## CdIn2S2Se2 in C2, no. 5
DFT-r2SCAN results
average nearest-neighbor distance around S (CN = 3): 2.512 Å

## Al4As2SeSn in I-42m, no. 121
TM results
formation energy from the elements: -0.25 eV/atom

## MgRh5 in R32, no. 155, at 6 GPa
DFT-HSE06 results
remark: without LO-TO splitting
ω_max(Γ): 347 cm⁻¹

## HfMoZr in P3m1, no. 156
DFT-HSE06 results
remark: doubtful
⟨vF⟩: 4.120 10⁵ m/s

## SnTeTl2 in I-42d, no. 122
DFT (LDA) results
remark: without LO-TO splitting
ω_max(Γ): 168 cm⁻¹

## BaO3Sb in R-3, no. 148
MACE-MPA-0 (machine-learned potential) results
volume: 16.0 Å^3/atom

## AlAs2Ga3NSb in Pm, no. 6
PET-MAD-S 1.6 (machine-learned potential) results
transverse acoustic velocity vT in polycrystalline form: 2.788 km/s
Debye temperature from elastic wave velocities: 337.0 K

## LiO2RbZn in I-4m2, no. 119
PBEsol+D3(BJ) results
calculated smallest direct gap: 2.278 eV

## GaAlSb2 in Pmm2
DFT-PBEsol results
formation energy from the elements: -0.11 eV/atom

## AgIn2LaPt2 in Cccm, no. 66
DFT-PBEsol results
formation energy from the elements: -0.50 eV/atom

## PbZnCd2Se2Te2 in Cm
DFT-r2SCAN results
calculated band-gap energy: 1.32 eV

## Al8YZr3 in P3m1, no. 156
DFT-PBEsol results
bulk resistivity at room temperature: 34.1 μΩ·cm

## Co2EuP2 in I4/mmm, no. 139
DFT-PBEsol results
remark: without LO-TO splitting
ω_max(Γ): 375 cm⁻¹

## AgCuSc2Se4 in Cm, no. 8
DFT-HSE06 results
calculated smallest direct gap: 1.873 eV

## AlCu2InS3Se in P1, no. 1
r2SCAN+rVV10+SOC results
calculated band-gap energy: 1.04 eV

## Au2Ga2Y in I4/mmm, no. 139
PET-MAD-S 1.6 (machine-learned potential) results
volume: 19.6 Å^3/atom